DFT results

When a single Ni adatom on Nb(100) is calculated with r2SCAN+rVV10, the adatom–surface-atom exchange energy is 0.761 eV. When Pbcn-phase HfO2 with La and Nb substituting 6.25% and 6.25% of the cations, respectively (-2% biaxial strain relative to the polar phase's (001) plane, lowest-energy orientation for this phase, one Hf28La2Nb2O64 SQS cell) is calculated with DFT-r2SCAN (remark: not checked against measurements), the energy above the polar Pca2_1 film is -24.4 meV per formula unit.